Simulation summary

[r2SCANh] Fe5Li4Ni2O12 (P21, No. 4): theoretical density = 4.86 g cm⁻³, energy relative to the most stable decomposition products = 50 meV/atom